Computed values

Compound; Symmetry; Case; Theory; Remark; Result
Pt3AuZn6; P21/m; -; r²SCAN; -; "electric field gradient (EFG) Vzz at gold nuclei -9.86 ×10²¹ V/m²; asymmetry parameter η of the Au EFG tensor 0.07; magnitude of e²qQ/h at the Au site 130 MHz; maximum gold nuclear quadrupole resonance (NQR) frequency 65.2 MHz"
Rb2PtAs2; Cmcm; -; r2SCAN + spin-orbit coupling; The undoped crystal's own electrons and holes change the coefficient by 10 μV/K or more up to 10¹⁹ per cm³ at 600 K and up to 10²⁰ at 900 K, and the second set's often at heavier doping and lower temperature too. Those values, of which some even have their sign reversed, hang on the gap, and on giving electrons and holes the same relaxation time. r2SCAN usually makes a gap too narrow; thermoelectric power of the undoped crystal at room temperature with density-of-states scattering -114 μV K⁻¹
Ba2Ag2Au4Al; I4/mmm; 197Au Mössbauer spectrum; r²SCAN; -; "quadrupole splitting ΔEQ of Au -2.66 mm/s; electric field gradient (EFG) Vzz at gold nuclei -24.9 ×10²¹ V/m²; asymmetry parameter η of the Au EFG tensor 0.21"
YFeIrO6; P-31c, trigonal; -; r²SCAN; -; "Curie temperature (Tc) 191 K; mean-field estimate of the ordering temperature 301 K; paramagnetic Curie–Weiss temperature -382 K; width of the magnon spectrum 49 meV; spin-wave exchange stiffness D 243 meV Å²; exchange stiffness constant Aex 1.9 pJ/m"
Cr2MnSi; Immm, orthorhombic; -; r2SCAN + spin-orbit coupling; -; "magnetocrystalline anisotropy coefficient 0.44 MJ/m³; E_MAE 0.062 meV per magnetic atom"
Y4Ir2Cu; R-3m, rhombohedral; -; r²SCAN; -; "electric field gradient (EFG) Vzz at iridium nuclei 0.46 ×10²¹ V/m²; asymmetry parameter η of the Ir EFG tensor 0.00; magnitude of e²qQ/h at the Ir site 9.08 MHz; maximum iridium nuclear quadrupole resonance (NQR) frequency 4.54 MHz"
a-Ti0.55Zr0.23Si0.17B0.05; -; -; r²SCAN; "a learned potential made the glass; the density missed its lab check"; "Young's modulus 99.569 GPa; mean coordination by solid-angle shells 11.857; mean bond length by solid-angle shells 2.91 Å"
NiAs-type CrSb; -; -; r2SCAN + spin-orbit coupling; -; "Cr orbital magnetic moment (spin quantization axis along c) 0.011 μB; Cr orbital moment for magnetization along the a axis 0.003 μB"
a-Sc0.7In0.3O1.5 on GaN; -; -; r²SCAN; a learned potential made the glass; "density ρ of the insulating film 4.648 g/cm3; ion-clamped dielectric constant of the insulator 4.159"
Cr2IrC; R3m, rhombohedral; -; r2SCAN + spin-orbit coupling; -; "orbital moment of Ir with magnetisation in the [1 0.50 −0.08] direction 0.031 μB; μ_orb of Ir (spins ∥ b) 0.014 μB"
CrN; P6_3/mmc, hexagonal; -; r2SCAN + spin-orbit coupling; -; Cr orbital magnetic moment (spin quantization axis along c) -0.018 μB
KGd(SeO4)2; P-3m1, trigonal; -; r2SCAN + spin-orbit coupling; -; "Gd orbital magnetic moment (spin quantization axis along c) 0.016 μB; Gd orbital moment for magnetization along the a axis 0.016 μB"
CaIr2In3; Cmcm, orthorhombic; -; r²SCAN; -; "magnitude of e²qQ/h at the Ir site 364 MHz; maximum iridium nuclear quadrupole resonance (NQR) frequency 183 MHz"
Ba2ZnV2O8; P21/c; on the r2SCAN structure; G0W0@HSE06; -; calculated VBM–CBM gap 6.1 eV
BaLa2IrO6(O2); P2/m; -; r2SCAN + spin-orbit coupling; -; "orbital moment of Ir with magnetisation in the [1 0 −0.07] direction -0.032 μB; μ_orb of Ir (spins ∥ b) -0.002 μB"
Rb3CaHg2F9; P-3m1, trigonal; -; r²SCAN; -; "electric field gradient (EFG) Vzz at mercury nuclei 0.35 ×10²¹ V/m²; asymmetry parameter η of the Hg EFG tensor 0.00"
ZrO2; Pca21; interstitial Ru, in the growth that favours it most; r2SCAN with HSE06 band edges; further charges may be stable; E_form at the VBM (q = +2) -1.43 eV
Ca2Au2In; P4/mbm; -; r²SCAN; -; "magnitude of e²qQ/h at the Au site 328 MHz; maximum gold nuclear quadrupole resonance (NQR) frequency 167 MHz"
Sr5Si2P; I4/mcm; -; r²SCAN; -; "number of 3p electrons per silicon atom in filled states 4.1; Si 3p-band center vs. VBM (occupied states) -1.51 eV; number of 3p electrons per phosphorus atom in filled states 4.9; P 3p-band center vs. VBM (occupied states) -2.13 eV"
Mg2InWO6; P1; -; r2SCAN+U; -; "√⟨u_a²⟩ of Mg at 298 K 0.071 Å; square root of the b-axis mean-square displacement of Mg at 298 K 0.071 Å; rms displacement of Mg along c at 298 K 0.075 Å; √⟨u_a²⟩ of In at 298 K 0.061 Å; square root of the b-axis mean-square displacement of In at 298 K 0.062 Å; rms displacement of In along c at 298 K 0.066 Å"
R-Nb2O5; -; V(O), site 4i at 0.15 0 0.51; r2SCAN with HSE06 band edges; further charges may be stable; transition level ε(2+/+) measured down from the CBM 0.32 eV
MgGa2O4; P4122; Sm on Mg's site, in the growth that favours it most; r2SCAN with HSE06 band edges; further charges may be stable; E_form at the VBM (q = +1) -0.80 eV
parascandolaite (KMgF3); -; O(F), in the growth that favours it most; r2SCAN with HSE06 band edges; -; E_form at the VBM (q = +1) -0.01 eV
AlIrO4; Cmmm, orthorhombic; -; r²SCAN; -; "magnitude of e²qQ/h at the Ir site 336 MHz; maximum iridium nuclear quadrupole resonance (NQR) frequency 184 MHz"